DFT results

Compound & Space group & System & Functional & Remark & Result \\
\hline
Zn$_2$SeS & P-4m2, No. 115 & T = 300 K & r2SCAN meta-GGA & - & κ$_L$ 19 W/(m K); lattice thermal conductivity without isotope scattering 20 W/(m K); polycrystalline lattice thermal conductivity (100 nm grain size) 7.2 W/(m K); phonon thermal diffusivity 11 mm²/s; isochoric heat capacity Cv 1.82 MJ/(m³ K); specific-heat-weighted anharmonic phonon linewidth in percent of frequency 1.4 \\
Ba2InMoO6 & I4/mmm & - & r²SCAN+U and HSE06 & - & electronic part of the relative permittivity (ε$_{el}$) 4.60; phonon contribution to the static permittivity 21.8; optical refractive index 2.14; linear birefringence 0.016; sub-bandgap reflectance 0.132; α$_{el}$ 18.4 Å³ per formula unit \\
ThOS & P4/nmm & electrons & HSE06+SOC & - & absolute Seebeck coefficient S(T = 300 K) at doping level N = 1e+18 cm⁻³ -396 μV K⁻¹; absolute Seebeck coefficient S(T = 300 K) at doping level N = 1e+19 cm⁻³ -205 μV K⁻¹; absolute Seebeck coefficient S(T = 300 K) at doping level N = 1e+20 cm⁻³ -64 μV K⁻¹ \\
Na$_3$VO$_3$S & R3c, No. 161 & - & r2SCAN meta-GGA & - & heat of formation -2.10 eV per atom \\
Co₂PrGe₂ & I4/mmm & - & r2SCAN meta-GGA & - & highest lattice vibrational frequency 277 cm-1; average phonon frequency ⟨ω⟩ 175 cm-1; T$_D$ derived from the average phonon frequency 335 K; largest gap in the phonon spectrum 0 cm-1; zero-point energy 32.5 meV atom⁻¹; heat capacity per unit mass at constant volume and 298 K 0.289 kJ/(kg K) \\
Ba$_{2}$CuO$_{6}$H$_{6}$ & P2$_{1}$/c & - & r2SCAN meta-GGA & - & O a-axis RMS displacement at 298 K 0.127 angstrom; rms displacement of O along the b axis at 298 K 0.115 angstrom; rms displacement of O along c at 298 K 0.111 angstrom; H a-axis RMS displacement at 298 K 0.172 angstrom; rms displacement of H along the b axis at 298 K 0.162 angstrom; rms displacement of H along c at 298 K 0.155 angstrom \\
Na$_2$CrCl$_4$ & P2$_1$/c, No. 14 & - & r²SCAN+U & - & E$_{hull}$ 4 meV atom⁻¹; calculated density 2.52 g/cc \\
MoTe2 & P21/m & - & r²SCAN+SOC & The undoped crystal's own electrons and holes change the coefficient by 10 μV/K or more up to 10²⁰ per cm³ at 300 K, up to 10²¹ at 600 K and up to 10²¹ at 900 K, and the second set's often at heavier doping and lower temperature too. Those values, of which some even have their sign reversed, hang on the overlap, and on giving electrons and holes the same relaxation time. r2SCAN can close a real gap. HSE06 gives these bands no gap & 300 K undoped thermopower along the axis of third-highest σ 41 μV K⁻¹; 600 K undoped thermopower along the axis of third-highest σ 55 μV K⁻¹; 900 K undoped thermopower along the axis of third-highest σ 64 μV K⁻¹ \\